{"compound": "bare TiN(100)", "system": "MoCl5 adsorbed on a full inhibitor layer of CF3C2H4SH (bound by CF3C2H4SH → C3H4SF3* + ½ H2; 5.6 per nm²), less one molecule per cell,, 1.78 nm² cell", "method": "rev-vdW-DF2//r²SCAN+rVV10", "remark": "not checked against measurements; its electronic state is in doubt", "non-dissociative adsorption energy (negative if bound) [eV]": -0.41}